{"formula": "IrTe2", "sg": "C2/m", "case": "(001)-plane biaxial strain: +2%, cell clamped out of plane", "xc": "PW91", "density of states within about 0.2 eV of the Fermi level [states/eV per atom]": 0.264, "energy relative to the unstrained cell [meV/atom]": 14.92, "mean in-plane stress, positive in tension [GPa]": 4.436}
{"formula": "La2Au2GePb", "sg": "P3m1", "xc": "DFT (PBEsol)", "remark": "doubtful", "density of states within about 0.2 eV of the Fermi level [states/eV per atom]": 0.130}
{"formula": "MoVS4", "sg": "P-6m2", "xc": "rev-vdW-DF2", "density of states within about 0.2 eV of the Fermi level [states/eV per atom]": 0.335, "spin polarisation near the Fermi level [%]": -34.17, "largest spin moment on one atom [μB]": 0.672}
{"formula": "MnTe", "sg": "P63/mmc", "case": "at 4 GPa", "xc": "revPBE", "remark": "doubtful", "density of states within about 0.2 eV of the Fermi level [states/eV per atom]": 0.491}
{"formula": "FePdCo2", "sg": "I4/mmm", "xc": "DFT-LDA", "density of states within about 0.2 eV of the Fermi level [states/eV per atom]": 1.011, "mean Fermi velocity [10⁵ m/s]": 3.122, "spin polarisation near the Fermi level [%]": -64.39, "largest spin moment on one atom [μB]": 2.613}
{"formula": "cubic perovskite SrCoO3", "sg": "Pm-3m", "case": "-2.4% biaxial strain in the (001) plane", "xc": "optB88-vdW", "density of states within about 0.2 eV of the Fermi level [states/eV per atom]": 0.678, "spin polarisation near the Fermi level [%]": -75.06, "largest spin moment on one atom [μB]": 1.832, "expt.": "unstrained SrCoO3 (cubic perovskite, Pm-3m): ordered moment = 2.1 μB (polycrystal, for Co, electrochemical synthesis)"}
{"formula": "CuCd4P3", "sg": "P-6m2", "case": "pressure: 1 GPa", "xc": "revPBE+D3", "density of states within about 0.2 eV of the Fermi level [states/eV per atom]": 0.270}
{"formula": "Ge5Si2C3", "sg": "R3m", "case": "shear strain of +2.4% between the [0001] and [11-20] directions", "xc": "PBE+D3(BJ)", "density of states within about 0.2 eV of the Fermi level [states/eV per atom]": 0.174}
{"formula": "Sn", "sg": "Fm-3m", "xc": "r2SCAN meta-GGA", "density of states within about 0.2 eV of the Fermi level [states/eV per atom]": 0.506, "mean Fermi velocity [10⁵ m/s]": 15.74, "energy relative to the β-tin structure [meV/atom]": 126.9}
{"formula": "SiGe", "sg": "P63/mmc", "xc": "GFN1-xTB (tight binding)", "density of states within about 0.2 eV of the Fermi level [states/eV per atom]": 0.460, "mean Fermi velocity [10⁵ m/s]": 6.460, "shear modulus (Hill average) [GPa]": 35.19, "Young's modulus (Hill average) [GPa]": 94.94, "energy relative to the wurtzite structure [meV/atom]": 354.8, "Poisson's ratio (Hill average)": 0.349}
{"formula": "CoPtPAs", "sg": "Pmm2", "xc": "DFT (PBEsol)", "density of states within about 0.2 eV of the Fermi level [states/eV per atom]": 0.600}
{"formula": "B2 CoAl", "sg": "Pm-3m", "xc": "LAK", "density of states within about 0.2 eV of the Fermi level [states/eV per atom]": 0.324, "mean Fermi velocity [10⁵ m/s]": 2.760, "Drude plasma energy (mean over directions) [eV]": 3.410, "resistivity times mean free path, ρλ (mean over directions) [10⁻¹⁶ Ω m²]": 22.98}
{"formula": "Ti2W3", "sg": "Fmmm", "case": "(010)-plane biaxial strain: -2.25%, cell clamped out of plane", "xc": "r2SCAN meta-GGA", "density of states within about 0.2 eV of the Fermi level [states/eV per atom]": 1.004, "energy relative to the unstrained cell [meV/atom]": 26.16, "mean in-plane stress, positive in tension [GPa]": -12.36}
{"formula": "SrNi2Ag3", "sg": "P6/mmm", "case": "(0001) biaxial strain, ε = +1%", "xc": "DFT (PBEsol)", "remark": "doubtful", "density of states within about 0.2 eV of the Fermi level [states/eV per atom]": 0.568}
{"formula": "AgAl4", "sg": "P-6m2", "case": "(11-20) biaxial strain, ε = -1%", "xc": "DFT (PBE)", "density of states within about 0.2 eV of the Fermi level [states/eV per atom]": 0.369}
{"formula": "Zr2Pd3AlCl2", "sg": "I-4m2", "case": "on the lattice of Ti2Pd3AlCl2", "xc": "optB88-vdW", "density of states within about 0.2 eV of the Fermi level [states/eV per atom]": 0.593}